Computed values

According to DFT (r2SCAN), tetragonal Al2IrFe2 (space group #139) (elements: metals) has an energy of the cheapest swap of two unlike atoms of 0.69 eV.
According to hybrid DFT (HSE06), orthorhombic Ta2Te2O9 (space group #60) has a calculated least direct gap of 4.46 eV.
At the r²SCAN+rVV10 level, zinc-blende AlAs shows a formation energy of -0.61 eV per atom. In experiments on it, the formation enthalpy is -27.8 kcal/mol (298 K).
At the DFT (r2SCAN) level, α-B2O3 (space group P3121) shows a density of 2.52 g/cm³, an energy above competing phases of -1284 meV/atom and a cohesive energy of 6.72 eV/atom. When B2O3 (P3121) is measured, the density is 2.56 g/cm³ (B2O3-I (hexagonal)) and the cohesive energy is 6.4718 eV per atom (hexagonal, 0 K).